DFT results

- CoPtSi (P4/nmm): rSCAN electronic density of states near the Fermi level (within about 0.4 eV) 0.793 states/eV per atom
- Pt₄Ag₂SeS₅ (Cm): GGA-PBEsol transverse sound velocity vt of the polycrystalline aggregate 1.622 km s⁻¹, ΘD (elastic) 206.1 K
- La₅AgSn₂ (I4/mmm), neutral La on the Ag site (La_Ag), 32-atom cell: HSE electronic density of states near the Fermi level (within about 0.4 eV) 0.846 states/eV per atom
- MoFe₄Pt (F-43m), Mo-site Pb (Pb_Mo), 1 in 4: r2SCAN+rVV10 (remark: doubtful) electronic density of states near the Fermi level (within about 0.4 eV) 0.681 states/eV per atom, near-EF spin polarization -34.31 %, cell spin magnetic moment 38.14 μB, maximum local spin moment 2.719 μB
- rhodium bromide, Br-site Te (Te_Br) in a sheet, 1 in 24: r²SCAN cell spin magnetic moment 1 μB, maximum local spin moment 0.404 μB
- titanium(II) selenide(110) slab (Pnma), 6.0 Å film: GGA-PBEsol calculated band gap 0.00 eV
- Mg₃HfTiMnN₆ (C2): TASK calculated band gap 0.99 eV
- Sr3Ga3Ge2TaO14 (P321), Pb substituting for Ga, 1 in 6: HSE (remark: doubtful: it includes the strain energy of another functional's geometry) substitution energy 4.27 eV